First-principles data

Compound; Symmetry; Case; Method; Remark; Result
Sr2FeNiO6; Fm-3m; neutral Fe on the Ni site, 40-atom cell; r2SCAN meta-GGA; doubtful; "average DOS within approximately ±0.4 eV of the Fermi level 0.352 states/eV per atom; spin polarization around the Fermi energy -14.05 %; net spin magnetisation per cell 20.52 Bohr magnetons"
Nb4Sn3; I4/mmm; -; PBEsol+DMFT; -; "maximum dynamically screened moment of a d shell in the paramagnetic state 0.124 Bohr magnetons; maximum instantaneous local moment of a d shell 1.749 Bohr magnetons; quasiparticle mass renormalisation 1.114"
PtGeTe (100) surface; Pca21; 12.5 Å film; rev-vdW-DF2; -; surface energy per unit area 1.07 J/m²
LaYAgCu; -; slab model of the (110) surface, about 8 Å thick; DFT (PBEsol); -; workfunction 3.16 eV
Y5NiAu4; P4/mmm; (110) surface, 9.9 Å film; HSE06 hybrid DFT; -; average DOS within approximately ±0.2 eV of the Fermi level 0.701 states/eV per atom
BaIr2Ga9; P6/mmm; neutral Ir vacancy defect, 24-atom cell, from the pure elements; HSE06 hybrid DFT; doubtful: it includes the strain energy of another functional's geometry; formation energy 2.66 eV
MgLa2SiO6; I4/m; -; HSE06 hybrid DFT; -; calculated energy gap 4.94 eV
IrRh2Al8; P1; neutral Rh-on-Al antisite (site 8 of 8), 33-atom cell; DFT (PBEsol); -; average DOS within approximately ±0.4 eV of the Fermi level 0.377 states/eV per atom
BaNiGa2 (10-10) surface; R-3m; 3.6 Å film; HSE06 hybrid DFT; -; workfunction 3.30 eV
AlSCl; P21/m; neutral Cl vacancy defect, 48-atom cell; RS-DDH; -; "calculated maximum bandgap in the neighbourhood of the Fermi energy 3.369 eV; calculated ε(lowest unoccupied) − ε(highest occupied) 3.369 eV; net spin magnetisation per cell 1 Bohr magnetons; maximum site-projected spin moment 0.290 Bohr magnetons"
La2RuFeSi4 (010) surface; Amm2; 8.4 Å film; HSE06 hybrid DFT; doubtful; workfunction 3.62 eV
MoTi2Al3; Pm; -; MS-PBEl; -; average DOS within approximately ±0.4 eV of the Fermi level 0.717 states/eV per atom
InAu2Sb (11-20) surface; R-3m; 6.3 Å film; HISS; doubtful: the cell's symmetry or starting geometry may have kept it from a lower structure; workfunction 4.91 eV
Sr2Zn2GeSn (11-20) surface; P-6m2; 4.5 Å film; r2SCAN meta-GGA; -; surface energy per unit area 0.82 J/m²
NbMo7; R-3m; neutral Nb on the Mo site (site 1 of 3), 32-atom cell; vdW-DF-C09; -; average DOS within approximately ±0.4 eV of the Fermi level 0.542 states/eV per atom
quadruple perovskite SrFe4Cu3O12; -; -; DFT (PBEsol); -; "average DOS within approximately ±0.4 eV of the Fermi level 0.518 states/eV per atom; spin polarization around the Fermi energy -18.24 %; maximum site-projected spin moment 2.144 Bohr magnetons"